First-principles data

Formula; Space group; Theory; Result
LiAuSe; Fddd; HSE06; theoretical VBM–CBM gap 2.3 eV
Ir5 V3; Amm2, no. 38; r²SCAN; "elastic modulus c44 154 GPa; elastic modulus c55 140 GPa; elastic modulus c66 151 GPa"
Cs2 Fe1 H6 Li1; P-3m1, no. 164; r²SCAN; "m_e* in the ab plane 4.5 m_0; c-axis electron effective mass 8.9 m_0"
Ge1 Sb1 Zr4; P4/mcc, no. 124; r²SCAN; "mean Zr Bader volume 19.5 Å³; mean Ge Bader volume 23.1 Å³; mean Sb Bader volume 27.1 Å³"